Simulation summary

Calculations on triclinic Tl₂GeOS₂ in P1̄, no. 2 with r2SCAN+rVV10 yield a modulus of the oxygen nuclear quadrupole coupling e²Qq/h of 5.48 MHz and a highest-frequency O NQR line of 1.46 MHz. Calculations on monoclinic La₂PdPtCu in P2₁/m, no. 11 with r²SCAN yield a modulus of the copper nuclear quadrupole coupling e²Qq/h of 7.85 MHz and a highest-frequency Cu NQR line of 4.01 MHz. Calculations on orthorhombic ScMoAl₂ in Immm, no. 71 with r²SCAN yield a modulus of the molybdenum nuclear quadrupole coupling e²Qq/h of 1.41 MHz, a highest-frequency Mo NQR line of 0.424 MHz, a Vzz(Al) of -2.60 ×10²¹ V/m², a ηQ(Al) of 0.18, a modulus of the aluminum nuclear quadrupole coupling e²Qq/h of 9.21 MHz and a highest-frequency Al NQR line of 2.75 MHz. With r²SCAN, we obtain for Rb2Sc(IO3)6 in R-3 a modulus of the scandium nuclear quadrupole coupling e²Qq/h of 1.57 MHz, a highest-frequency Sc NQR line of 0.337 MHz, a Vzz(I) of -52.3 ×10²¹ V/m², a ηQ(I) of 0.23, a modulus of the iodine nuclear quadrupole coupling e²Qq/h of 871 MHz and a highest-frequency I NQR line of 258 MHz. With r²SCAN, we obtain for hexagonal Hf₂RuGa₃ in P6₃/mmc, no. 194 a modulus of the ruthenium nuclear quadrupole coupling e²Qq/h of 52.1 MHz, a highest-frequency Ru NQR line of 15.6 MHz, a Vzz(Ga) of -7.42 ×10²¹ V/m², a ηQ(Ga) of 0.21, a modulus of the gallium nuclear quadrupole coupling e²Qq/h of 30.7 MHz and a highest-frequency Ga NQR line of 15.4 MHz. With r2SCAN+rVV10, we obtain for C8H12BGaIN4S2 in C2/m a modulus of the boron nuclear quadrupole coupling e²Qq/h of 1.87 MHz, a highest-frequency B NQR line of 1.01 MHz, a Vzz(S) of 21.2 ×10²¹ V/m², a ηQ(S) of 0.92, a modulus of the sulfur nuclear quadrupole coupling e²Qq/h of 35.6 MHz and a highest-frequency S NQR line of 20.1 MHz. With r²SCAN, we obtain for Ta4GeP in P4/mcc a modulus of the germanium nuclear quadrupole coupling e²Qq/h of 56.3 MHz, a highest-frequency Ge NQR line of 9.38 MHz, a Vzz(P) of 6.42 ×10²¹ V/m² and a ηQ(P) of 0.00. Calculations on tetragonal SrMgRh₂Ge₂ in P4mm, no. 99 with r²SCAN yield a modulus of the magnesium nuclear quadrupole coupling e²Qq/h of 2.14 MHz, a highest-frequency Mg NQR line of 0.643 MHz, a Vzz(Rh) of -2.12 ×10²¹ V/m² and a ηQ(Rh) of 0.50. With r2SCAN+U, we obtain for rhombohedral NiCr₃(OH)₆Cl₂ in R3̄m, no. 166 a modulus of the chlorine nuclear quadrupole coupling e²Qq/h of 2.89 MHz and a highest-frequency Cl NQR line of 1.45 MHz. Calculations on rhombohedral GaAlO₃ in R32, no. 155 with r²SCAN yield a modulus of the aluminum nuclear quadrupole coupling e²Qq/h of 1.89 MHz and a highest-frequency Al NQR line of 0.568 MHz. With r²SCAN, we obtain for SrCo3Ga2 in P6/mmm a modulus of the cobalt nuclear quadrupole coupling e²Qq/h of 39.3 MHz, a highest-frequency Co NQR line of 8.29 MHz, a Vzz(Ga) of -5.63 ×10²¹ V/m², a ηQ(Ga) of 0.00, a modulus of the gallium nuclear quadrupole coupling e²Qq/h of 23.3 MHz and a highest-frequency Ga NQR line of 11.6 MHz. Calculations on tetragonal LaZrSn in I4/mmm, no. 139 with r²SCAN yield a modulus of the zirconium nuclear quadrupole coupling e²Qq/h of 9.12 MHz, a highest-frequency Zr NQR line of 2.72 MHz, a Vzz(Sn) of -1.09 ×10²¹ V/m² and a ηQ(Sn) of 0.00. Calculations on trigonal BaSc₂P₂ in P3̄m1, no. 164 with r2SCAN+rVV10 yield a modulus of the scandium nuclear quadrupole coupling e²Qq/h of 6.59 MHz, a highest-frequency Sc NQR line of 1.34 MHz, a Vzz(P) of 1.48 ×10²¹ V/m² and a ηQ(P) of 0.05. Calculations on SrSc2Ni9 in R-3m with r²SCAN yield a modulus of the scandium nuclear quadrupole coupling e²Qq/h of 4.77 MHz and a highest-frequency Sc NQR line of 1.02 MHz. Calculations on monoclinic CaCo(PO₄)₂ in C2/m, no. 12 with r2SCAN+U yield a modulus of the cobalt nuclear quadrupole coupling e²Qq/h of 143 MHz, a highest-frequency Co NQR line of 30.4 MHz, a Vzz(P) of 1.27 ×10²¹ V/m² and a ηQ(P) of 0.08. Calculations on Sc2CrCo3 in P63/mmc with r²SCAN yield a modulus of the chromium nuclear quadrupole coupling e²Qq/h of 19.1 MHz, a highest-frequency Cr NQR line of 9.54 MHz, a Vzz(Co) of -1.11 ×10²¹ V/m², a ηQ(Co) of 0.75, a modulus of the cobalt nuclear quadrupole coupling e²Qq/h of 11.3 MHz and a highest-frequency Co NQR line of 2.27 MHz. With r²SCAN, we obtain for hexagonal SrCa₂Ag₆ in P6/mmm, no. 191 a modulus of the calcium nuclear quadrupole coupling e²Qq/h of 0.430 MHz, a highest-frequency Ca NQR line of 0.092 MHz, a Vzz(Ag) of 7.62 ×10²¹ V/m² and a ηQ(Ag) of 0.33. With r²SCAN, we obtain for Mg2InGa in P4/mmm a modulus of the indium nuclear quadrupole coupling e²Qq/h of 91.2 MHz, a highest-frequency In NQR line of 15.2 MHz, a Vzz(Ga) of -2.71 ×10²¹ V/m², a ηQ(Ga) of 0.00, a modulus of the gallium nuclear quadrupole coupling e²Qq/h of 11.2 MHz and a highest-frequency Ga NQR line of 5.61 MHz. With r²SCAN, we obtain for orthorhombic MgCuAl₄ in Cmcm, no. 63 a modulus of the copper nuclear quadrupole coupling e²Qq/h of 4.98 MHz and a highest-frequency Cu NQR line of 2.49 MHz. Calculations on monoclinic BaTiO₃ in C2/m, no. 12 with r²SCAN yield a modulus of the titanium nuclear quadrupole coupling e²Qq/h of 33.5 MHz and a highest-frequency Ti NQR line of 7.17 MHz. With r²SCAN, we obtain for TaVMn4 in F-43m a modulus of the vanadium nuclear quadrupole coupling e²Qq/h of 0.948 MHz, a highest-frequency V NQR line of 0.203 MHz, a Vzz(Mn) of -1.87 ×10²¹ V/m², a ηQ(Mn) of 0.16, a modulus of the manganese nuclear quadrupole coupling e²Qq/h of 14.9 MHz and a highest-frequency Mn NQR line of 4.44 MHz. Calculations on orthorhombic Ba₂ZnZrTe₅ in Cmc2₁, no. 36 with r2SCAN+rVV10 yield a modulus of the zirconium nuclear quadrupole coupling e²Qq/h of 22.2 MHz and a highest-frequency Zr NQR line of 6.67 MHz. With r2SCAN+rVV10, we obtain for tetragonal Sr₂Au₄GeSb₃ in P4̄m2, no. 115 a modulus of the germanium nuclear quadrupole coupling e²Qq/h of 59.2 MHz and a highest-frequency Ge NQR line of 9.87 MHz. Calculations on monoclinic Rb₂KPuF₆ in C2/m, no. 12 with r2SCAN+U yield a modulus of the potassium nuclear quadrupole coupling e²Qq/h of 1.51 MHz and a highest-frequency K NQR line of 0.768 MHz. With r2SCAN+rVV10, we obtain for Sr2BiGaSe5 in Cmc21 a modulus of the gallium nuclear quadrupole coupling e²Qq/h of 15.7 MHz and a highest-frequency Ga NQR line of 7.93 MHz. Calculations on tetragonal SrPtAl₂Ge in I4mm, no. 107 with r²SCAN yield a modulus of the aluminum nuclear quadrupole coupling e²Qq/h of 8.81 MHz and a highest-frequency Al NQR line of 2.60 MHz. With r2SCAN+rVV10, we obtain for Cs2NaTlBi2 in Ibam a modulus of the bismuth nuclear quadrupole coupling e²Qq/h of 663 MHz and a highest-frequency Bi NQR line of 110 MHz. With r²SCAN, we obtain for barite-type RbClO₄ a modulus of the chlorine nuclear quadrupole coupling e²Qq/h of 0.421 MHz and a highest-frequency Cl NQR line of 0.239 MHz. With r2SCAN+U, we obtain for MgMnSc2O6 in R-3 a modulus of the manganese nuclear quadrupole coupling e²Qq/h of 8.44 MHz, a highest-frequency Mn NQR line of 2.53 MHz, a Vzz(Sc) of 6.23 ×10²¹ V/m², a ηQ(Sc) of 0.00, a modulus of the scandium nuclear quadrupole coupling e²Qq/h of 33.1 MHz and a highest-frequency Sc NQR line of 7.10 MHz. Calculations on rhombohedral CaMn₂HfO₆ in R3, no. 146 with r2SCAN+U yield a modulus of the hafnium nuclear quadrupole coupling e²Qq/h of 1681 MHz and a highest-frequency Hf NQR line of 360 MHz. With r²SCAN, we obtain for tetragonal PtSO₄ in P4₂/m, no. 84 a modulus of the oxygen nuclear quadrupole coupling e²Qq/h of 8.97 MHz and a highest-frequency O NQR line of 2.55 MHz. With r²SCAN, we obtain for GdBi2O4At in P4/mmm a modulus of the bismuth nuclear quadrupole coupling e²Qq/h of 196 MHz, a highest-frequency Bi NQR line of 32.7 MHz, a Vzz(O) of 6.91 ×10²¹ V/m², a ηQ(O) of 0.77, a modulus of the oxygen nuclear quadrupole coupling e²Qq/h of 4.28 MHz and a highest-frequency O NQR line of 1.17 MHz.